First-principles data

* Al(acac)Cl2(a) → AlCl2(a) + acac(a) on Al-terminated NiAl(100), acac: acetylacetonate: rev-vdW-DF2 (remark: DFT didn't follow the whole path) Al-O distance in the transition state (breaking bond) 3.25 Å, magnitude of the transition state's imaginary frequency (rigid slab) 32 cm-1, net Bader charge on the adsorbate in the transition state -3.08 e, zero-point correction to the forward barrier -0.04 eV
* the gas-phase protolysis WH3(O)F + H2 → WH4(O) + HF: ωB97X-D3(BJ) reaction entropy at 298 K and 1 bar 26.9 J/(mol K), zero-point contribution to the reaction enthalpy 6.7 kJ/mol
* (10-10) face of AlN whose topmost Al atoms each carry one NH2 and whose topmost N atoms each carry one H, band of the wag of NH2 bonded to Al (mixed with the torsion of NH2 bonded to Al; 5 modes per cell) at the reacting site before the step N-H* + HfCl4 → N-HfCl3* + HCl, 0.9 nm² cell: PBEsol (remark: not checked against measurements) infrared intensity (per cell, field normal to the surface) 0.8 km/mol
* β-Si3N4(0001) with 6.0 NH2 and 6.0 NH per nm², reaction Ni(CO)4 → Ni(CO)3* + CO (neutral ligand's displacement), 1.50 nm² cell: transition-state theory on RPBE//r²SCAN+rVV10 (remark: not checked against measurements) log10 of the rate of crossing the barrier in s⁻¹ (from the gas at 1 Torr, per free site, 100 °C) -16.1, log10 of the rate of crossing the barrier in s⁻¹ (from the gas at 1 Torr, per free site, 200 °C) -12.0, log10 of the rate of crossing the barrier in s⁻¹ (from the gas at 1 Torr, per free site, 300 °C) -9.4, log10 of the rate of crossing the barrier in s⁻¹ (from the gas at 1 Torr, per free site, 400 °C) -7.5